{"formula": "lone Bi adatom at a square-microfaceted A step on Ag(111)", "xc": "transition-state theory on PBEsol with r²SCAN+rVV10's prefactor", "remark": "the same calculation in r2SCAN+rVV10 missed its lab check on barriers; only a scale, as the barrier is under 3 kT", "intralayer hop rate per path on the terrace, 25 °C [s⁻¹]": 8.7e+10, "intralayer hop rate per path on the terrace, 100 °C [s⁻¹]": 1.5e+11, "intralayer hop rate per path on the terrace, 250 °C [s⁻¹]": 2.8e+11, "intralayer hop rate per path on the terrace, 400 °C [s⁻¹]": 4e+11}
{"formula": "single Mn atom adsorbed on Rh(111)", "xc": "transition-state theory on RPBE with PBEsol's prefactor", "remark": "the same calculation in r2SCAN+rVV10 missed its lab check on barriers; only a scale, as the barrier is under 3 kT", "hopping rate per path in the easiest direction at 250 °C [s⁻¹]": 1.8e+11, "hopping rate per path in the easiest direction at 400 °C [s⁻¹]": 3.1e+11}
{"formula": "pristine Mo(110) slab", "case": "band of the skeletal bend at N bonded to two C and two Mo (mixed with the rock of CH3 bonded to N; the higher in wavenumber of 2 such; one mode per cell) at the reacting site after the step SiMe3(NMe2) → SiMe3* + NMe2*, slab model with a cell area of 1.1 nm²", "xc": "r²SCAN+rVV10", "remark": "such values missed their lab check in r2SCAN+rVV10; the product may have lower forms", "harmonic frequency [1/cm]": 514, "vibrational wavenumber in the harmonic approximation with hydrogen exchanged for deuterium [1/cm]": 438}
{"formula": "zinc-blende GaP", "sg": "F-43m", "case": "Si on Ga's site next to Zn on Ga's site, charge 0, atom: Zn with 4 P at 2.34 to 2.39 Å, part of the defect", "xc": "PBEsol ΔSCF on r²SCAN geometries", "remark": "such values missed their lab check, which had only other elements; one k-point can split like atoms by about 0.3 eV", "Zn 2p XPS chemical shift vs. Zn on the Ga site (q = -1) [eV]": 0.33}
{"formula": "fluorinated ZnO(10-10) (wurtzite) with an F coverage of 11.9 nm⁻²", "case": "etch step HBr(g) → Br (on 2 Zn) + H (on 1 O), with the surface's O-Zn formed, and F-Zn and O-Zn parted (HBr splitting its H-Br bond, starting over Zn and O), lateral cell size: 1.34 nm²", "xc": "HSE06-D3(BJ)//r²SCAN+rVV10", "remark": "not checked against measurements; the surface is metastable, as it has a lower form", "binding energy of the reactant to the surface (negative if bound) [eV]": -0.34, "ΔE (separated reactants → product) [eV]": -1.28}
{"formula": "cubic CoSi (cobalt monosilicide)", "sg": "P2₁3, cubic", "case": "atomic site-swapping disorder, LRO parameter η = 0.90 (η = 1 perfectly ordered, η = 0 random), spins initialized parallel", "xc": "DFT (PBEsol)", "approximate Co share of the projected DOS at the Fermi level [%]": 95, "approximate Si share of the projected DOS at the Fermi level [%]": 5}
{"formula": "cubic PtAl₂ (platinum dialuminide)", "sg": "Fm-3m, cubic", "case": "V_Pt–Cl complex", "xc": "r2SCAN meta-GGA", "remark": "not checked against measurements; the lowest interstitial has a host atom off its site, which may take a high barrier to reach; in the undisturbed crystal it would dissolve less, bind to vacancies much more strongly and perhaps move faster", "common logarithm of the vacancy content per matrix atom that puts half of the Cl in Cl–vacancy complexes at 100 °C": -29.8, "common logarithm of the vacancy content per matrix atom that puts half of the Cl in Cl–vacancy complexes at 400 °C": -16.6, "common logarithm of the vacancy content per matrix atom that puts half of the Cl in Cl–vacancy complexes at 800 °C": -10.5}
{"formula": "non-crystalline La₂Si₂O₇", "case": "reaction Si-O + HBr → Si-Br + H-O of one molecule with one Si-O bond, attack on Si bonded to 4 O, cleaving one typical 1.66 Å bond to O that bridges 2 Si at 118°", "xc": "r²SCAN+rVV10", "remark": "barely checked against measurements; a learned potential made the glass; other bonds change too; probably about 0.2 eV too low, to judge by coupled cluster on molecules; the search is unsure in glasses with a metal; the highest of 3 saddles; includes the molecule's move from another atom, where it may react more easily; next to no barrier is left with zero-point energy; a higher saddle may lie on the way", "energy barrier relative to the most stable pre-reaction complex at the bond [eV]": 0.03}
{"formula": "the reaction OH* → H* + O* on Al-terminated Ni2Al3(10-11)", "xc": "harmonic transition-state theory on RPBE//rev-vdW-DF2", "lg(k_fwd/s⁻¹) at 200 °C": 3.9, "lg(k_fwd/s⁻¹) at 300 °C": 5.4, "lg(k_fwd/s⁻¹) at 400 °C": 6.6, "base-10 logarithm of the per-site reverse rate constant in s⁻¹ at 300 °C and unit coverages": -0.7}
{"formula": "WC", "sg": "P-6m2", "case": "WC-type structure, under a constant hydrostatic tension of 2 GPa, in tension along [0001], other stresses relaxed, stress and strain counted from the hydrostatic state", "xc": "DFT (PBEsol)", "remark": "past the first instability in r2SCAN", "true tensile stress at 27.5% strain [GPa]": 107.7, "true tensile stress at 30% strain [GPa]": 107.7, "true tensile stress at 32.5% strain [GPa]": 106.4, "true tensile stress at 35% strain [GPa]": 104.0}
{"formula": "β-gallium(III) oxide", "sg": "C2/m, monoclinic", "case": "N–vacancy defect pair (N_{O}–V_{Ga}), Ga site: 4-fold O coordination, mean distance 1.84 Å, O site: 3-fold Ga coordination, mean distance 1.87 Å, net moment 0 μB (q = +2) and 1 μB (q = +1)", "xc": "HISS", "remark": "one charge is never the lowest (negative U); the same atoms are lower as another defect; it has rearranged away from the named sites; such values missed their lab check", "vertical PL energy, conduction band electron captured by the defect at q = +2 [eV]": 0.43, "vertical optical transition energy for electron ionization at q = +1 [eV]": 3.99}
{"formula": "(110)-oriented MgF₂ surface", "case": "ligand transfer F* + Si(CH3)3(NMe2) → NMe2* + SiF(CH3)3, which hands NMe2 to a top Mg atom (originally bonded to 5 F), in-plane supercell area: 1.58 nm2", "xc": "r²SCAN+rVV10", "interatomic N-Mg distance in the activated complex (bond made by the reaction) [angstrom]": 2.09, "interatomic Si-F distance in the activated complex (bond made by the reaction) [angstrom]": 1.76, "silicon-nitrogen distance in the transition-state geometry, for the bond that breaks [angstrom]": 2.75, "F-Mg distance at the transition state, a bond that the reaction breaks, shorter of two [angstrom]": 2.11, "F-Mg distance at the transition state, a bond that the reaction breaks, longer of two [angstrom]": 2.14, "lower bound on ν‡, the imaginary frequency at the saddle point [1/cm]": 76}
{"formula": "α-cristobalite SiO₂(101) with a single-silanol density of 4.9 nm⁻²", "case": "band of the symmetric C-H stretch of CH3 bonded to Si (3 modes per cell) at the reacting site before the step O-SiMe3* + ZnEt2 → O-ZnEt* + SiMe3Et (earlier: SiMe3(NMe2) binds at O-H and loses NMe2 as HNMe2), slab model with a cell area of 1.6 nm²", "xc": "DFT (PBEsol)", "average length of the stretching bonds [angstrom]": 1.104}
{"formula": "aqueous conversion of [WO2(C6H5O3)(OH)2]⁻ (distorted octahedral, singlet, ligand bound by 1 carbonyl O and 1 phenolic O) to [WO3(C6H5O3)]⁻ (trigonal bipyramidal, singlet, ligand bound by 1 carbonyl O and 1 phenolic O)", "case": "balanced by liquid water; ligand, in any protonation state: maltolate", "xc": "LC-ωPBE-D3(BJ)/SMD//B3LYP-D4 with no outer waters", "remark": "not checked against measurements", "ΔG°(25 °C) [kJ mol⁻¹]": 5.1}
{"formula": "cubic Y2O3", "sg": "Ia-3", "case": "Fe on Y's site, on the Y site with 6 O neighbours at a mean 2.28 Å, net spin 5 μB at charge 0 and 4 μB at charge -1", "xc": "HISS", "remark": "such values missed their lab check", "E(q = 0, R_eq of q = -1) − E(q = 0, R_eq of q = 0) [eV]": 1.36, "Huang-Rhys parameter for charge state 0, from the relaxed geometry of charge state -1": 24, "effective phonon frequency ħΩ for charge state 0 in the 0/-1 configuration coordinate diagram [meV]": 53, "E(q = -1, R_eq of q = 0) − E(q = -1, R_eq of q = -1) [eV]": 1.35, "Huang-Rhys parameter for charge state -1, from the relaxed geometry of charge state 0": 26, "effective phonon frequency ħΩ for charge state -1 in the 0/-1 configuration coordinate diagram [meV]": 47}
{"formula": "transition state of the gas-phase reaction MoCp2 + SiF(OH)(OSiH3)2 → MoH(OSiF(OSiH3)2)Cp2", "case": "triplet path; second reactant: a molecular model of a silanol beside a fluoride; surface modeled: silica", "xc": "ωB97X-D3(BJ)", "H···O separation in the bond undergoing cleavage [angstrom]": 1.62, "Mayer bond order of the scissile hydrogen–oxygen bond": 0.11, "forming Mo–H bond length [angstrom]": 1.69, "Mayer bond order (MBO) of the Mo–H bond being formed": 0.69, "forming Mo–O bond length [angstrom]": 2.87, "Mayer bond order (MBO) of the Mo–O bond being formed": 0.16}